formula	system	method	remark	zinc-67 quadrupolar coupling C_Q [MHz]
non-crystalline InGaZnO4	Zn atom (bonded to 4 O; to 5 O without the defect; 2.26 Å from the defect) at an O vacancy holding one H (charge +1; as H on metal; the missing O was bonded to 2 In and 1 Zn; nearest metals In at 2.1 Å, In at 2.1 Å, Zn at 2.3 Å, Ga at 2.9 Å and Zn at 3.1 Å)	HSE06 on r²SCAN geometries	such values missed their lab check; a learned potential made the glass; the structure isn't a minimum in HSE06	-21.1